Task: estimate the r²SCAN result for MoSbF6 (R-3).
Answer: magnetic moment per atom 0.38 Bohr magnetons per atom

Q: What does AM05 give for monoclinic sodium palladium nickel oxide Na2PdNiO4 (P2/m, #10) (parallel spins)?
A: The magnetic moment per atom is 0.23 Bohr magnetons per atom.

Task: estimate the HSE result for FeCoGa (P63/mmc).
Answer: magnetic moment per atom 1.41 Bohr magnetons per atom

Q: What does r²SCAN give for Pb2NiO3F (P4/nmm)?
A: The magnetic moment per atom is 0.15 Bohr magnetons per atom.

Task: estimate the r²SCAN result for monoclinic iron cobalt silicide FeCo3Si2 (C2/m, #12) (at 7.5 GPa).
Answer: magnetic moment per atom 0.94 Bohr magnetons per atom

Task: estimate the B1WC result for trigonal cesium sodium manganese hydride Cs2NaMnH6 (P-3m1, #164).
Answer: magnetic moment per atom 0.20 Bohr magnetons per atom

Task: estimate the HSE result for VZr3Se5Te3 (P3m1).
Answer: magnetic moment per atom 0.12 Bohr magnetons per atom

Task: estimate the HSE result for Li2PbMnCl6 (P-1) (spins 120° spiral).
Answer: magnetic moment per atom 0.00 Bohr magnetons per atom

Q: What does LDA give for W3VS8 (P-6m2)?
A: The magnetic moment per atom is 0.00 Bohr magnetons per atom.

Task: estimate the GGA-PBEsol result for monoclinic manganese iron oxide Mn7Fe2O6 (C2/m, #12).
Answer: magnetic moment per atom 1.45 Bohr magnetons per atom

Task: estimate the GGA-PBEsol result for monoclinic intermetallic Co2Pt2Cu3 (C2/m, #12) (-0.75% equibiaxial strain in (001)).
Answer: magnetic moment per atom 0.54 Bohr magnetons per atom

Q: What does HSE give for tetragonal cobalt iridium rhodium silicide Co4IrRhSi2 (P-4m2, #115) (remark: doubtful: it relaxed to a cell whose proportions differ from the given one's by over 8%)?
A: The magnetic moment per atom is 0.78 Bohr magnetons per atom.

Q: What does r²SCAN give for wolframite-type NiWO4?
A: The magnetic moment per atom is 0.33 Bohr magnetons per atom.

Q: What does LDA give for trigonal titanium vanadium niobium sulfide TiVNb2S8 (P-3m1, #164)?
A: The magnetic moment per atom is 0.06 Bohr magnetons per atom.

Q: What does HISS give for tetragonal intermetallic Y2MnZn4Ga3 (P-4m2, #115)?
A: The magnetic moment per atom is 0.43 Bohr magnetons per atom.

Task: estimate the GGA-PBEsol result for KIn2TiCl6 (R3) (-2% uniaxial strain along [1-100]).
Answer: magnetic moment per atom 0.10 Bohr magnetons per atom

Task: estimate the v2-sregTM result for hexagonal cesium europium telluride CsEuTe2 (P63/mmc, #194) (uniaxial strain ε = -2.4% along [0001]).
Answer: magnetic moment per atom 1.50 Bohr magnetons per atom

Task: estimate the GGA-PBEsol result for tetragonal intermetallic Mn2CoAl3 (P4/mmm, #123) (+1.5% equibiaxial strain in (001)).
Answer: magnetic moment per atom 0.73 Bohr magnetons per atom

Task: estimate the AM05 result for cubic intermetallic TaMn2Ga (Fm-3m, #225).
Answer: magnetic moment per atom 0.49 Bohr magnetons per atom

Q: What does AM05 give for cubic intermetallic TiMnCoGa (F-43m, #216) (-0.8% equibiaxial strain in (001))?
A: The magnetic moment per atom is 0.00 Bohr magnetons per atom.

Q: What does HSE give for cubic cobalt nickel selenide CoNi3Se4 (P-43m, #215) (remark: doubtful)?
A: The magnetic moment per atom is 0.14 Bohr magnetons per atom.

Q: What does LDA give for tetragonal intermetallic CrCo8 (I4/mmm, #139) (uniaxial strain ε = +2.4% along [100]) (remark: doubtful)?
A: The magnetic moment per atom is 0.88 Bohr magnetons per atom.

Task: estimate the PBEsol+U result for tetragonal Li2MnSiSe4 (I-4, #82).
Answer: magnetic moment per atom 0.00 Bohr magnetons per atom

Q: What does HSE give for Ni6Cu2Zn (Fmmm) (remark: doubtful: the cell isn't fully relaxed)?
A: The magnetic moment per atom is 0.46 Bohr magnetons per atom.